compound, symmetry, case, functional, remark, result
reaction Al(CH3)2Cl* → Al(CH3)Cl* + CH3* on Al-terminated θ-CuAl2(001) precovered with 2.2 Me-amd per nm², -, "1.83 nm² cell, Me-amd: N,N'-dimethylacetamidinate", r²SCAN+rVV10//rev-vdW-DF2, "the same calculation in rev-vdW-DF2 missed its lab check on clean surfaces' barriers; the layer rearranges into a lower form than its reference; the layer has a lower arrangement that the search missed; the barrier may be too high, as the path starts above the reactants' lowest state; counts from the reactant's rearranged layer; the top may be too high, as its layer is in a higher form than the reactant's", activation barrier relative to the adsorbed reactant 0.97 eV
"bare θ-TaN(0001), ending in Ta", -, "ordered monolayer of the thiol C18H38S (R-SH → RS* + ½ H2, R = octadecyl), 4.48 molecules per nm², 1 per cell", optB88-vdW on rev-vdW-DF2 geometries, "not checked against measurements; the uncoated surface has a lower, rebuilt form", energy of reaction per attached molecule starting from the unfunctionalised substrate and the gas (negative if downhill) -4.98 eV
amorphous phase of In-Ga-Zn-O with 1:1:4 cation stoichiometry, -, "Ga atom (neighbours O at 1.81, 1.82, 1.85 and 1.87 Å; nearest metal Zn at 3.10 Å), melt-quench model no. 6, without defects", HSE06 ΔSCF on r²SCAN geometries, not checked against measurements; a learned potential made the glass, Ga 2p binding energy relative to the average for gallium in the defect-free film -0.42 eV
trimolybdenum silicide (Mo₃Si), "Pm3̄n, no. 223", "Clᵢ defect, at 1 bar Cl₂, assuming no compound formation", r²SCAN+rVV10 on rescaled r²SCAN geometries, not checked against measurements, "log₁₀ ceq (dissolved Cl atoms per host atom, T = 100 °C) -106.7; log₁₀ ceq (dissolved Cl atoms per host atom, T = 400 °C) -61.1; log₁₀ ceq (dissolved Cl atoms per host atom, T = 800 °C) -39.9"
"indium gallium oxide (amorphous, 1 In per 2 Ga)", -, "O atom (of a hydroxyl; neighbours Ga at 1.91 Å (which has 4 O), Ga at 2.27 Å (6 O), In at 2.59 Å (6 O); H at 0.994 Å; 0.99 Å from the defect) at an O vacancy holding two H (charge +2; as one H on metal and a hydroxyl; the missing O was bonded to 2 In and 1 Ga; nearest metals Ga at 1.9 Å, In at 2.3 Å, In at 2.4 Å, In at 3.4 Å and Ga at 3.5 Å)", r2SCAN, "not checked against measurements; a learned potential made the glass; includes a lasting rearrangement of the glass; without the cell's charged background, about 0.2 eV higher per unit of positive charge; with the core hole its sign may differ", "initial-state O 1s binding energy relative to the average for oxygen in the defect-free film 0.58 eV; O 1s binding energy shift in the initial-state approximation, relative to the same atom without the defect 0.65 eV"
amorphous Al2O3 with 7.2 F per nm², -, "surface Al atom (bonded to F and 3 O, and to C of the adsorbate; 1.4 Å below the adsorbate-free surface's top heavy atom) beside intact adsorbed GaEt3, coverage 0.90 per nm²", HSE06 ΔSCF on r²SCAN+rVV10 geometries, "its lab check passed, but had no case like this; one small patch, and a learned potential made the glass; the surface is metastable, as it has a lower form; its calibration, in a metal, may not carry over; a bond of the surface opens", "EB(Al 2p3/2) (adsorbate-free surface E_vac = 0, calibrated to one experimental line) 81.69 eV"
"Pca21-phase ZrO₂ with strontium on 3.12% of its cation sites, 1.56% of its O sites vacant to compensate and a further 3.12% vacant without compensation", -, "zero stress, single Zr₃₁SrO₆₁ SQS, single domain, axis 1 ∥ long axis, axis 3 ∥ P (fluorite reference)", r²SCAN+rVV10, -, "clamped-ion piezoelectric stress constant e33 0.59 C/m2; internal-strain part of the piezoelectric stress constant e33 -2.48 C/m2; elastic stiffness coefficient C33, clamped-ion contribution 401 GPa"
"SiHCl₃* → SiHCl₂* + Cl* on CsCl-type RuSi(110), Ru/Si termination, 3.1 PF₃ per nm² precoverage", -, periodic surface cell of 0.97 square nanometres, r²SCAN+rVV10//rev-vdW-DF2, not checked against measurements, reaction energy with each species adsorbed separately -0.77 eV
hydroxylated (111) surface of bixbyite-type In₂O₃ with a bridging OH coverage of 3.4 nm⁻², -, "O atom (in CH4GaO; bonded to H and Ga; accepting an H bond from O) of the adsorbed product of the step O-GaMe2* + H2O → O-GaMe(OH)* + CH4 (earlier: GaMe3 binds at O-H and loses Me as CH4), at a coverage of 0.56/nm²", r²SCAN on r²SCAN+rVV10 geometries, the product may have lower forms, "net Bader charge of the oxygen atom in the ground state -1.33 e; final-state Bader charge of O, including the core-hole charge -0.81 e; increase in the adsorbate's Bader electron population with the core hole (an overestimate of the charge transfer) 0.18"
reaction Rh(MeCp)(chd)* + O* → Rh(cyclo[C(CH2)CHCHCHCH])(chd)* + OH* on Rh(100), -, "chd: 1,3-cyclohexadiene", harmonic transition-state theory on RPBE//rev-vdW-DF2, "an adsorbed state has a lower form, perhaps behind a barrier", "log10 of the site-normalized forward rate constant in s⁻¹ at unit coverages, 200 °C 4.7; log10 of the site-normalized forward rate constant in s⁻¹ at unit coverages, 300 °C 5.9; log10 of the site-normalized forward rate constant in s⁻¹ at unit coverages, 400 °C 6.8"
phosphorus segregated at the Ru(0001)∥N-terminated wz-AlN(0001̄) coincidence interface, -, "one solute per 0.76 nm² of interface, lattice-matched at 4:3 surface cells with a 30° twist, mismatch strain of 0.5% and 0.5% taken up by AlN", r2SCAN, "not checked against measurements; an idealized interface, with no sites tried inside the AlN", "solute binding energy at the most stable site relative to a substitutional site in bulk Ru, negative if bound -1.78 eV"
"gallium zinc oxide (amorphous, 1 Ga per 2 Zn)", -, "Ga atom (bonded to 5 O; 3.55 Å from the defect) at an O vacancy holding one H (charge -1; as H on metal; the missing O was bonded to 1 Ga and 2 Zn; nearest metals Zn at 1.3 Å, Zn at 2.0 Å, Ga at 2.7 Å, Ga at 3.2 Å and Ga at 3.4 Å)", LAK on r²SCAN geometries, "such values missed their lab check; a learned potential made the glass; metals trap two of the electrons, and in HSE06 such forms are almost never as stable as charge +1", C_Q(⁷¹Ga) 8.1 MHz
anatase TiO2 with 2 In for Ti and 1 O vacancy in 16 formula units, -, "lowest arrangement found, stress-free", PBEsol, the same calculation in r2SCAN+rVV10 missed its lab check; the rutile cell can't hold a distortion that may lower it; these methods wrongly put other TiO2 phases below rutile, ΔE vs. rutile -30.3 meV per formula unit
CF4 adsorbed on a free monolayer of WS2, -, "coverage 0.72 per nm², intact", rev-vdW-DF2//r²SCAN+rVV10, not checked against measurements, adsorption energy (negative if bound) -0.15 eV
the gas-phase ligand exchange MoOF4 + Zn(C2H5)2 → MoO(C2H5)F3 + Zn(C2H5)F, -, -, PW6B95-D3(BJ) on a saddle from the learned potential OrbMol-v2, not checked against measurements; DFT didn't confirm this saddle, electronic energy change from the separated reactants to the transition structure on the singlet potential energy surface -13.3 kJ/mol
rutile (titanium(IV) oxide), -, "Ga_Ti–V_O center, q = +2, S = 1/2, approximately C1 symmetry", HSE06, -, sum of Ga atomic spin populations -0.01 electrons; sum of O atomic spin populations 1.05 electrons; sum of Ti atomic spin populations -0.04 electrons